B3LYP-D4/C-PCM with 12 explicit outer waters predicts that [Cu(CH₂N₅)(H₂O)](aq) (linear, singlet, ligand bound by 1 ring N; ligand, in any protonation state: 5-aminotetrazolate) has an average Cu–N bond distance to the ligand ring of 1.875 Å, an average copper–water bond length of 1.897 Å, a number of H-bonds donated by the solute to the outer waters of 2 and a no. of H-bonds accepted from outer H₂O of 6.
B3LYP-D4/C-PCM with 12 explicit outer waters predicts that [Cu(C₆H₄N₃)(H₂O)](aq) (linear, singlet, ligand bound by 1 ring N; ligand, in any protonation state: benzotriazole) has an average Cu–N bond distance to the ligand ring of 1.877 Å, an average copper–water bond length of 1.909 Å, a number of H-bonds donated by the solute to the outer waters of 2 and a no. of H-bonds accepted from outer H₂O of 3.